DFT results

orthorhombic Re2RuOs2(100) slab (#40)
functional: PET-MAD
machine learning force field (MLFF) energy of nondissociative N2 adsorption at MLFF-relaxed geometries: -0.49 eV

tetragonal YMn2Si2(001) slab (#139)
functional: PET-MAD
machine learning force field (MLFF) energy of nondissociative N2 adsorption at MLFF-relaxed geometries: -0.86 eV

tetragonal Mg2HfRh(001) slab (#129)
functional: PET-MAD
machine learning force field (MLFF) energy of nondissociative N2 adsorption at MLFF-relaxed geometries: -0.29 eV
N2 dissociation final-state energy EFS (adjacent fragments, ML potential energies and geometries): -3.57 eV

tetragonal NdCuSi(112) slab (#109)
functional: PET-MAD
machine learning force field (MLFF) energy of nondissociative N2 adsorption at MLFF-relaxed geometries: -0.71 eV

orthorhombic ScRhSi(101) slab (#62)
functional: PET-MAD
machine learning force field (MLFF) energy of nondissociative N2 adsorption at MLFF-relaxed geometries: -0.80 eV

Ca2SmNi2 (C2/m), (001) surface
functional: PET-MAD
machine learning force field (MLFF) energy of nondissociative N2 adsorption at MLFF-relaxed geometries: -1.77 eV